Zn_5 adsorbed on TMS-functionalized α-cristobalite SiO$_{2}$(101) (2.4 O-TMS and 2.4 OH groups per nm²), lowest total energy among the structures sampled, no cluster-surface reaction by GGA-PBEsol (remark: the same calculation in r2SCAN+rVV10 missed its lab check; an atom lies within the surface; includes the cost of raising sunken adatoms to the surface) => average adatom–adatom binding energy per atom of the cluster, isolated-adatom reference (positive = attractive) 0.36 eV, adatom detachment energy (one atom, final state an isolated adatom) 0.38 eV
Ti_6 on single-layer MoS$_{2}$, lowest total energy among the structures sampled, no cluster-surface reaction by HSE06+D3(BJ)//r2SCAN+rVV10 (remark: the same calculation in r2SCAN+rVV10 missed its lab check; the intact adatom is only metastable; rests on an intact structure that is metastable against reacting with the surface) => average adatom–adatom binding energy per atom of the cluster, isolated-adatom reference (positive = attractive) 1.02 eV
supported cluster of 5 gold atoms on bare β-Si$_{3}$N$_{4}$(0001), lowest total energy among the structures sampled, no cluster-surface reaction by GGA-PBEsol (remark: the same calculation in r2SCAN+rVV10 missed its lab check; the surface is metastable, as it has a lower form) => average adatom–adatom binding energy per atom of the cluster, isolated-adatom reference (positive = attractive) 0.50 eV, adatom detachment energy (one atom, final state an isolated adatom) 0.51 eV
Mo_n cluster (n = 3) on Si(100)-(2×1) precovered with one OH + H pair per dimer, all OH on a single side of the dimer row, putative ground state, reactive adsorption included by GGA-PBEsol (remark: the same calculation in r2SCAN+rVV10 missed its lab check; may include a change of the surface itself; an atom lies within the surface; includes the cost of raising sunken adatoms to the surface; it reacts with the surface, and a lower structure may well be missing) => average adatom–adatom binding energy per atom of the cluster, isolated-adatom reference (positive = attractive) 0.18 eV
cluster of 3 Re atoms on W(110) precovered with 0.5 ML of O at threefold sites in a (2×1) pattern, putative ground state, reactive adsorption included by RPBE (remark: the same calculation in r2SCAN+rVV10 missed its lab check; it reacts with the surface, and a lower structure may well be missing) => average adatom–adatom binding energy per atom of the cluster, isolated-adatom reference (positive = attractive) 1.79 eV, E$_{f}$/atom, referenced to the bulk metal 1.26 eV, binding energy per atom relative to free atoms (positive = bound) 5.79 eV
a 4-atom Mg cluster on bare TiN(100), lowest form found, unreacted with the surface by GGA-PBEsol (remark: the same calculation in r2SCAN+rVV10 missed its lab check; a larger cell may hold a lower, longer shape) => average adatom–adatom binding energy per atom of the cluster, isolated-adatom reference (positive = attractive) 0.61 eV, adatom detachment energy (one atom, final state an isolated adatom) 1.12 eV, E$_{f}$/atom, referenced to the bulk metal 0.38 eV, binding energy per atom relative to free atoms (positive = bound) 1.33 eV, dissociation energy into adsorbed 2-atom and 2-atom clusters 1.34 eV
aluminum cluster (n = 3) on a bare TaC(100) substrate, lowest total energy among the structures sampled, no cluster-surface reaction by GGA-PBEsol (remark: the same calculation in r2SCAN+rVV10 missed its lab check) => average adatom–adatom binding energy per atom of the cluster, isolated-adatom reference (positive = attractive) 0.28 eV, adatom detachment energy (one atom, final state an isolated adatom) 0.31 eV, E$_{f}$/atom, referenced to the bulk metal 0.15 eV, binding energy per atom relative to free atoms (positive = bound) 3.66 eV
tantalum cluster (n = 2) on a bare GaN(10$\bar{1}$0) substrate, lowest total energy among the structures sampled, no cluster-surface reaction by rev-vdW-DF2 (remark: the same calculation in r2SCAN+rVV10 missed its lab check; the intact adatom is only metastable; rests on an intact structure that is metastable against reacting with the surface; a cluster reacted with the surface in this method) => average adatom–adatom binding energy per atom of the cluster, isolated-adatom reference (positive = attractive) -0.38 eV, adatom detachment energy (one atom, final state an isolated adatom) -0.75 eV
a 6-atom Mo cluster on bare hexagonal La2O3(0001), lowest form found, unreacted with the surface by HSE06+D3(BJ)//r2SCAN+rVV10 (remark: the same calculation in r2SCAN+rVV10 missed its lab check; the flat form isn't level) => average adatom–adatom binding energy per atom of the cluster, isolated-adatom reference (positive = attractive) 2.37 eV, binding energy per atom relative to free atoms (positive = bound) 3.46 eV, dissociation energy into adsorbed 4-atom and 2-atom clusters 3.34 eV
a 5-atom Bi cluster on bare Ge(100), with buckled dimers (p(2×2)), lowest form found, unreacted with the surface by r2SCAN+rVV10 (remark: this method missed its lab check; may include a change of the surface itself) => average adatom–adatom binding energy per atom of the cluster, isolated-adatom reference (positive = attractive) 0.50 eV, adatom detachment energy (one atom, final state an isolated adatom) 0.15 eV
a 3-atom Sn cluster on monolayer WS2, lowest form found, unreacted with the surface by rev-vdW-DF2 (remark: the same calculation in r2SCAN+rVV10 missed its lab check) => average adatom–adatom binding energy per atom of the cluster, isolated-adatom reference (positive = attractive) 1.20 eV, adatom detachment energy (one atom, final state an isolated adatom) 1.82 eV
Pd_4/c-TaN(100) (clean surface, distorted cubic substrate), lowest total energy among the structures sampled, no cluster-surface reaction by GGA-PBEsol (remark: the same calculation in r2SCAN+rVV10 missed its lab check; a soft, vacancy-free slab, unlike the real crystal) => average adatom–adatom binding energy per atom of the cluster, isolated-adatom reference (positive = attractive) 0.49 eV, adatom detachment energy (one atom, final state an isolated adatom) 0.87 eV, E$_{f}$/atom, referenced to the bulk metal 0.60 eV, binding energy per atom relative to free atoms (positive = bound) 3.84 eV, dissociation energy into adsorbed 2-atom and 2-atom clusters 0.99 eV
a 4-atom Sn cluster on bare RuAl(110), lowest form found, unreacted with the surface by RPBE (remark: the same calculation in r2SCAN+rVV10 missed its lab check) => average adatom–adatom binding energy per atom of the cluster, isolated-adatom reference (positive = attractive) -0.04 eV, adatom detachment energy (one atom, final state an isolated adatom) 0.06 eV, binding energy per atom relative to free atoms (positive = bound) 3.77 eV, dissociation energy into adsorbed 2-atom and 2-atom clusters 0.04 eV
Zn3/Cu(100), lowest total energy among the structures sampled, no cluster-surface reaction by GGA-PBEsol (remark: the same calculation in r2SCAN+rVV10 missed its lab check) => average adatom–adatom binding energy per atom of the cluster, isolated-adatom reference (positive = attractive) 0.10 eV, adatom detachment energy (one atom, final state an isolated adatom) 0.16 eV, E$_{f}$/atom, referenced to the bulk metal -0.15 eV, binding energy per atom relative to free atoms (positive = bound) 1.73 eV
a 4-atom Mg cluster on 4H-SiC(0001), with one H on each top Si atom, lowest form found, unreacted with the surface by HSE06+D3(BJ)//r2SCAN+rVV10 (remark: the same calculation in r2SCAN+rVV10 missed its lab check; a larger cell may hold a lower, longer shape) => average adatom–adatom binding energy per atom of the cluster, isolated-adatom reference (positive = attractive) 0.25 eV, binding energy per atom relative to free atoms (positive = bound) 0.51 eV, dissociation energy into adsorbed 2-atom and 2-atom clusters 0.56 eV
Bi_3/m-HfO$_{2}$($\bar{1}$11) with 2.3 terminal OH/nm² and 2.3 bridging OH/nm², lowest total energy among the structures sampled, no cluster-surface reaction by GGA-PBEsol (remark: the same calculation in r2SCAN+rVV10 missed its lab check) => average adatom–adatom binding energy per atom of the cluster, isolated-adatom reference (positive = attractive) 1.42 eV, adatom detachment energy (one atom, final state an isolated adatom) 1.86 eV, binding energy per atom relative to free atoms (positive = bound) 2.14 eV
1T-HfS$_{2}$-monolayer-supported In5 cluster, lowest total energy among the structures sampled, no cluster-surface reaction by rev-vdW-DF2 (remark: the same calculation in r2SCAN+rVV10 missed its lab check; a larger cell may hold a lower, longer shape) => average adatom–adatom binding energy per atom of the cluster, isolated-adatom reference (positive = attractive) -0.23 eV, adatom detachment energy (one atom, final state an isolated adatom) -0.40 eV, binding energy per atom relative to free atoms (positive = bound) 2.11 eV
6-atom Nb nanocluster on a bare rutile TiO$_{2}$(110) support, lowest total energy among the structures sampled, no cluster-surface reaction by r2SCAN+rVV10 (remark: this method missed its lab check; rests on an intact structure that is metastable against reacting with the surface; depends on the slab's thickness) => average adatom–adatom binding energy per atom of the cluster, isolated-adatom reference (positive = attractive) 0.73 eV, adatom detachment energy (one atom, final state an isolated adatom) 0.36 eV, E$_{f}$/atom, referenced to the bulk metal 1.30 eV, binding energy per atom relative to free atoms (positive = bound) 5.46 eV, dissociation energy into adsorbed 4-atom and 2-atom clusters 0.30 eV, dissociation energy into adsorbed 3-atom and 3-atom clusters 2.00 eV
Sb2/Ag(111), lowest total energy among the structures sampled, no cluster-surface reaction by GGA-PBEsol (remark: the same calculation in r2SCAN+rVV10 missed its lab check) => average adatom–adatom binding energy per atom of the cluster, isolated-adatom reference (positive = attractive) 0.24 eV, adatom detachment energy (one atom, final state an isolated adatom) 0.48 eV, binding energy per atom relative to free atoms (positive = bound) 3.23 eV
Re_2 on single-layer MoTe$_{2}$, lowest total energy among the structures sampled, no cluster-surface reaction by GGA-PBEsol (remark: the same calculation in r2SCAN+rVV10 missed its lab check; an atom lies within the surface; includes the cost of raising sunken adatoms to the surface; rests on an intact structure that is metastable against reacting with the surface) => average adatom–adatom binding energy per atom of the cluster, isolated-adatom reference (positive = attractive) -1.65 eV, adatom detachment energy (one atom, final state an isolated adatom) -3.30 eV
Ti_3 on clean tetragonal W$_{2}$N(001) (β-Mo$_{2}$N structure), lowest total energy among the structures sampled, no cluster-surface reaction by RPBE (remark: the same calculation in r2SCAN+rVV10 missed its lab check; the intact adatom is only metastable; rests on an intact structure that is metastable against reacting with the surface; the surface is metastable, as it has a lower form) => average adatom–adatom binding energy per atom of the cluster, isolated-adatom reference (positive = attractive) 0.20 eV, adatom detachment energy (one atom, final state an isolated adatom) 0.39 eV
Mn3/Pt(111), lowest total energy among the structures sampled, no cluster-surface reaction by GGA-PBEsol (remark: the same calculation in r2SCAN+rVV10 missed its lab check) => average adatom–adatom binding energy per atom of the cluster, isolated-adatom reference (positive = attractive) 0.00 eV, adatom detachment energy (one atom, final state an isolated adatom) 0.08 eV, binding energy per atom relative to free atoms (positive = bound) 4.36 eV
indium cluster (n = 6) on a bare TiC(100) substrate, lowest total energy among the structures sampled, no cluster-surface reaction by r2SCAN+rVV10 (remark: this method missed its lab check; a larger cell may hold a lower, longer shape) => average adatom–adatom binding energy per atom of the cluster, isolated-adatom reference (positive = attractive) 0.42 eV, adatom detachment energy (one atom, final state an isolated adatom) 0.49 eV, binding energy per atom relative to free atoms (positive = bound) 2.72 eV, dissociation energy into adsorbed 4-atom and 2-atom clusters 1.01 eV, dissociation energy into adsorbed 3-atom and 3-atom clusters 1.35 eV
a 2-atom Ag cluster on Rh(111), lowest form found, unreacted with the surface by r2SCAN+rVV10 (remark: this method missed its lab check; the slab's magnetism may be an artefact) => average adatom–adatom binding energy per atom of the cluster, isolated-adatom reference (positive = attractive) 0.09 eV, adatom detachment energy (one atom, final state an isolated adatom) 0.18 eV, E$_{f}$/atom, referenced to the bulk metal 0.22 eV, binding energy per atom relative to free atoms (positive = bound) 2.95 eV